Ba2PtCuSb2 (P-6m2) by MGGAC -> density of states within about 0.4 eV of the Fermi level 0.323 states/eV per atom